Computed values

RuO2(101) [P4_2/mnm]/AlTaO4(001) [Pbcn] interface, fit 2 | r2SCAN+rVV10 | d_min (film–substrate): 1.91 angstrom | interface dipole Δ: -1.28 eV
BaZnF4(010) [Cmc2_1]/SiC(100) [F-43m] interface | r2SCAN+rVV10 | d_min (film–substrate): 1.67 angstrom
Ti(10-10) [P6_3/mmc]/Ba3In2O6(001) [I4/mmm] interface | r2SCAN+rVV10 | d_min (film–substrate): 1.90 angstrom | interface dipole Δ: 0.806 eV
YCu5(0001) [P6/mmm]/GaSb(111)B [F-43m] interface, fit 2 | r2SCAN+rVV10 | d_min (film–substrate): 2.55 angstrom | interface dipole Δ: -0.940 eV
Si2CN4(100) [Aea2]/SiO2(110) [I-42d] interface | r2SCAN+rVV10 | d_min (film–substrate): 1.62 angstrom
Ti3O(0001) [P-31c]/Si(111) [Fd-3m] interface | r2SCAN+rVV10 | d_min (film–substrate): 2.47 angstrom | interface dipole Δ: 0.193 eV
P4/mmm Ba2Nb5O9(001) on Imma Zn2SnO4(010) [spinel (110)] | r2SCAN+rVV10 | d_min (film–substrate): 2.54 angstrom | interface dipole Δ: -2.33 eV
Al(111) [Fm-3m]/CuI(111)B [F-43m] interface, fit 4 | r2SCAN+rVV10 | d_min (film–substrate): 2.46 angstrom | interface dipole Δ: -0.520 eV
Fm-3m Al(110) on R-3 CaSnF6(01-12), fit 2 | r2SCAN+rVV10 | d_min (film–substrate): 1.75 angstrom | interface dipole Δ: 0.0871 eV
Au(100) [Fm-3m]/La2O2Se(01-11) [P-3m1] interface, fit 2 | r2SCAN+rVV10 | d_min (film–substrate): 2.47 angstrom | interface dipole Δ: 1.49 eV
YTaO4(010) [P2/c]/C(110) [Fd-3m] interface | r2SCAN+rVV10 | d_min (film–substrate): 1.44 angstrom
Au(110) [Fm-3m]/HfO2(110) [Fm-3m] interface | r2SCAN+rVV10 | d_min (film–substrate): 2.31 angstrom | interface dipole Δ: 1.06 eV
Ti(0001) [P6_3/mmc]/ZnS(111)A [F-43m] interface, fit 2 | r2SCAN+rVV10 | d_min (film–substrate): 2.34 angstrom | interface dipole Δ: 0.340 eV
Ni3Sn4(100) [C2/m]/InOF(100) [Fddd] interface | r2SCAN+rVV10 | d_min (film–substrate): 1.88 angstrom | interface dipole Δ: -2.09 eV
Im-3m Fe(100) on P63mc BeO(11-20) | r2SCAN+rVV10 | d_min (film–substrate): 2.11 angstrom | interface dipole Δ: 0.365 eV
Fm-3m Al(100) on F-43m BeSe(110) | r2SCAN+rVV10 | d_min (film–substrate): 2.46 angstrom | interface dipole Δ: -0.0722 eV
Zn2SnO4(010) [Imma] [spinel (110)]/SiO2(100) [I-42d] interface | r2SCAN+rVV10 | d_min (film–substrate): 1.61 angstrom
Ru(10-11) [P6_3/mmc]/HfO2(001) [P4_2/nmc] interface, fit 2 | r2SCAN+rVV10 | d_min (film–substrate): 2.02 angstrom | interface dipole Δ: 0.211 eV
Zr3Te(110) [I-4]/Rb2Se(110) [Fm-3m] interface | r2SCAN+rVV10 | d_min (film–substrate): 2.72 angstrom | interface dipole Δ: 1.84 eV
CuAl(11-2) [C2/m]/CaO(100) [Fm-3m] interface | r2SCAN+rVV10 | d_min (film–substrate): 1.84 angstrom | interface dipole Δ: 2.44 eV
CuAl2(110) [I4/mcm]/BAs(110) [F-43m] interface | r2SCAN+rVV10 | d_min (film–substrate): 2.06 angstrom | interface dipole Δ: -0.737 eV
P63/mmc Tm(10-11) on Pnma Sr2Sn(001) | r2SCAN+rVV10 | d_min (film–substrate): 3.13 angstrom | interface dipole Δ: 0.977 eV
P63/mmc Ti(10-11) on F-43m BeTe(110) | r2SCAN+rVV10 | d_min (film–substrate): 2.42 angstrom | interface dipole Δ: 0.0339 eV
Pm-3m TiIr3(110) on Fm-3m CdF2(110) | r2SCAN+rVV10 | d_min (film–substrate): 1.87 angstrom | interface dipole Δ: -0.928 eV